Simulation summary

Q: What does r²SCAN on HSE06 geometries give for the point defect Fe_Hf in monoclinic hafnium oxide (P2_1/c, No. 14) (charge +1, spin 5/2, about C1 symmetry, nucleus: O with 1 Fe at 1.87 Å and 2 Hf at 2.09 to 2.10 Å, 1.87 Å from the atom with the most spin) (remark: in a test radical the isotropic part was over 25% off the all-electron value)?
A: The ¹⁷O isotropic hyperfine coupling constant is -4.11 MHz and the ¹⁷O dipolar hyperfine coupling T (A∥ = a_iso + 2T) is 2.86 MHz.

Q: What does PBEsol on HSE06 geometries give for the point defect C_i in α-quartz silica (P3_221, No. 154) (charge -1, spin 1/2, about C1 symmetry, nucleus: O with 2 Si at 1.62 to 1.63 Å, 2.76 Å from the atom with the most spin)?
A: The ¹⁷O isotropic hyperfine coupling constant is -4.54 MHz, the ¹⁷O dipolar hyperfine coupling T (A∥ = a_iso + 2T) is -2.43 MHz, the ¹⁷O quadrupole coupling constant is -4.78 MHz and the N↑ − N↓ in the atom's Voronoi cell is 0.015 electrons.

Task: estimate the DD-PBE0 on HSE06 geometries result for the point defect N_O in theta-alumina (C2/m, No. 12) (charge 0, spin 1/2, on the O site with 3 Al at a mean 1.79 Å, about Cs symmetry, nucleus: O with 3 Al at 1.76 to 1.88 Å, 2.61 Å from the atom with the most spin).
Answer: ¹⁷O isotropic hyperfine coupling constant -22.9 MHz, ¹⁷O dipolar hyperfine coupling T (A∥ = a_iso + 2T) -8.88 MHz, ¹⁷O quadrupole coupling constant 3.23 MHz and N↑ − N↓ in the atom's Voronoi cell 0.050 electrons